Simulation summary

Ti3CAs (space group Cmcm) by r2SCAN => volume 14 Å³/atom